First-principles data

Within ωB97M-V//r2SCAN+rVV10, the reaction O-H* + HfI4 → O-HfI3* + HI at a full inhibitor layer of bis(dimethylamino)dimethylsilane (bound by SiMe2(NMe2)2 + H* → SiC4H12N* + C2H7N; 2.1 per nm²), less one molecule per cell, on amorphous SiO2 with 4.1×10¹⁴ OH/cm² (A = 1.45 nm² per cell) (remark: not checked against measurements; an unconfirmed saddle; one patch of a glass that a learned potential made; the reference layer relaxed to a lower form; the slab has a lower form) is found to have a saddle-point energy relative to the isolated reactants of -0.47 eV, an activation barrier relative to the adsorbed state of 0.74 eV and an ETS(inhibited) − ETS(uninhibited), each at its best site of 0.35 eV.